Simulation summary

Compound & Symmetry & Theory & Remark & ΔE relative to the I4/mmm configuration [meV per atom] \\
\hline
MgAl₂ & #65 & r²SCAN+D3(BJ) & doubtful: it includes the strain energy of another functional's geometry & -9.245 \\
ordered PbS₀.₇₅Se₀.₂₅ & #65 & PBEsol0 & doubtful: it includes the strain energy of another functional's geometry & -2.570 \\
Co₂NiSi₆ & #65 & MACE-MPA-0 (machine-learned potential) & - & -5.009 \\
HfZr₂TiN₄ & #22 & optB88-vdW & doubtful: it includes the strain energy of another functional's geometry & -3.518 \\
ZnCd₂F₂Br₄ & #71 & PET-MAD-S 1.6 (machine-learned potential) & - & -37.49 \\
Fe₂Ni & #65 & MEAM (force field) & - & 18.08 \\
AgZr2 & Cmmm & EAM (force field) & - & 1.493 \\
Ti2NbN3 & Cmmm & LDA & doubtful: it includes the strain energy of another functional's geometry & -4.808 \\
RuCu₂Al₆ & #63 & PBE & doubtful: it includes the strain energy of another functional's geometry & -3.230 \\
Pb₃S₂Te & #65 & PBE & doubtful: it includes the strain energy of another functional's geometry & 5.928 \\
FeNi2 & Cmcm & LAK & doubtful: it includes the strain energy of another functional's geometry & -41.51 \\
Ta3NbC4 & P2/c & r²SCAN & doubtful: it includes the strain energy of another functional's geometry & -1.005 \\